formula; space group; functional; result
Zn2Ni2PdPtO8; P2221; r²SCAN+U; "volumetric mass density 7.41 g cm⁻³; E_hull (compound itself excluded from the hull) -28 meV/atom"
antiperovskite Ni3ZnC; -; r2SCAN; net spin moment 0.00 μB per atom